[HSE06] CoIn (Pm-3m, No. 221) (remark: doubtful): mean atomic volume = 17.2 A^3/atom
[MACE-MPA-0 (machine-learned potential)] Sc3SeO2 (Immm, No. 71): mean atomic volume = 14.1 A^3/atom
[PET-OMat-S (machine-learned potential)] NbCo2Zn (Fm-3m, No. 225): mean atomic volume = 13.0 A^3/atom
[GFN1-xTB (tight binding)] Ga4PN3 (R3m, No. 160): mean atomic volume = 15.5 A^3/atom